Q: What does PBE+D3(BJ) give for In2GaSe2S2 in P3m1, no. 156 (at 8 GPa)?
A: The theoretical band gap is 0.00 eV.

Task: estimate the GGA-PBE result for SnO2 in P6422, no. 181.
Answer: energy of formation -1.03 eV/atom
As measured, SnO2 (tetragonal, P42/mnm) has a formation enthalpy of -580.7 kJ/mol (298 K).